Calculated properties

With r2SCAN, we obtain for Ti4ON3 (Pm-3m, #221) a bare intraband plasma frequency ħω_p of 7.65 eV, a lowest plasmon frequency of 3.18 eV, a width of the transparent window on the high-energy side of the plasmon of 0.00 eV, a localized surface plasmon resonance quality factor −ε_1/ε_2 at 633 nm of 3.6, a fraction of incident sunlight absorbed by an opaque specimen of 18 % and a luminous transmittance T_lum for a 10 nm thin film of 60 %.
Calculations on BaScO3 (Pm-3m, #221) with r2SCAN yield a bare intraband plasma frequency ħω_p of 2.52 eV, a lowest plasmon frequency of 1.40 eV, a width of the transparent window on the high-energy side of the plasmon of 0.09 eV, a fraction of incident sunlight absorbed by an opaque specimen of 69 %, a luminous transmittance T_lum for a 10 nm thin film of 92 % and a mean imaginary part of the interband dielectric function from 800 to 2500 nm of 3.1.
With r2SCAN, we obtain for Cu4Ag2Au5 (C2/m, #12) a bare intraband plasma frequency ħω_p of 7.81 eV, a lowest principal unscreened plasma frequency of 7.49 eV, a localized surface plasmon resonance quality factor −ε_1/ε_2 at 633 nm of 1.8, a fraction of incident sunlight absorbed by an opaque specimen of 21 %, a luminous transmittance T_lum for a 10 nm thin film of 46 % and a hyperbolic bandwidth of 0.00 eV.
Calculations on Y2NiIrAl4 (Amm2, #38) with r2SCAN yield a bare intraband plasma frequency ħω_p of 3.79 eV, a lowest principal unscreened plasma frequency of 2.87 eV, a lowest plasmon frequency of 15.37 eV, a localized surface plasmon resonance quality factor −ε_1/ε_2 at 633 nm of 0.09, a fraction of incident sunlight absorbed by an opaque specimen of 44 % and a luminous transmittance T_lum for a 10 nm thin film of 27 %.